| compound | case | functional | remark | result |
|---|---|---|---|---|
| In-Ga-Zn oxide (amorphous, 1:4:1 metal atomic ratio) | O atom (neighbours Ga at 1.89 Å (which has 5 O), Ga at 2.01 Å (6 O), In at 2.22 Å (5 O)), pristine, quenched model 2, 1 eV broadening, energies calibrated against the measured ZnO peak | r2SCAN with a full core hole | such values missed their lab check; a learned potential made the glass | onset of the O K-edge absorption (where the cross-section reaches 0.25 Mb) 531.92 eV; centroid of the O K-edge absorption (over 528 to 548 eV) 538.60 eV; peak energy of the O K-edge absorption (1st of 3 peaks) 534.7 eV; peak energy of the O K-edge absorption (2nd of 3 peaks) 539.4 eV; peak energy of the O K-edge absorption (3rd of 3 peaks) 541.1 eV |
| amorphous In-Ga oxide (In:Ga = 2:1) | O atom (neighbours In at 2.09 Å (which has 6 O), In at 2.12 Å (6 O), In at 2.16 Å (6 O)), defect-free, quenched sample 3, 1 eV broadening, energy scale calibrated to ZnO's measured peak | LAK with a full core hole on r2SCAN geometries | such values missed their lab check; a learned potential made the glass | onset of the O K-edge absorption (where the cross-section reaches 0.25 Mb) 531.18 eV; centroid of the O K-edge absorption (over 528 to 548 eV) 538.29 eV; peak energy of the O K-edge absorption (1st of 2 peaks) 533.0 eV; peak energy of the O K-edge absorption (2nd of 2 peaks) 538.9 eV |
| amorphous Ga-Zn oxide (Ga:Zn = 1:5) | O atom (neighbours Zn at 1.95 Å (which has 4 O), Zn at 1.96 Å (4 O), Zn at 2.01 Å (4 O), Zn at 2.07 Å (4 O)), defect-free, quenched sample 6, 1 eV broadening, energy scale calibrated to ZnO's measured peak | r2SCAN with half a core hole | such values missed their lab check; a learned potential made the glass | onset of the O K-edge absorption (where the cross-section reaches 0.25 Mb) 531.82 eV; centroid of the O K-edge absorption (over 528 to 548 eV) 538.84 eV; peak energy of the O K-edge absorption (1st of 2 peaks) 534.1 eV; peak energy of the O K-edge absorption (2nd of 2 peaks) 537.7 eV |
| In-Ga-Zn oxide (amorphous, 2:1:3 metal atomic ratio) | O atom (neighbours Ga at 1.93 Å (which has 4 O), Zn at 1.95 Å (4 O), Zn at 2.07 Å (4 O), In at 2.38 Å (6 O)), defect-free, quenched sample 6, rearranged to a lower-energy structure, broadened by 1 eV, energy axis aligned to the experimental ZnO peak | LAK with a full core hole on r2SCAN geometries | such values missed their lab check; a learned potential made the glass | onset of the O K-edge absorption (where the cross-section reaches 0.25 Mb) 532.36 eV; centroid of the O K-edge absorption (over 528 to 548 eV) 538.12 eV; peak energy of the O K-edge absorption (1st of 4 peaks) 534.4 eV; peak energy of the O K-edge absorption (2nd of 4 peaks) 537.6 eV; peak energy of the O K-edge absorption (3rd of 4 peaks) 543.9 eV; peak energy of the O K-edge absorption (4th of 4 peaks) 547.1 eV |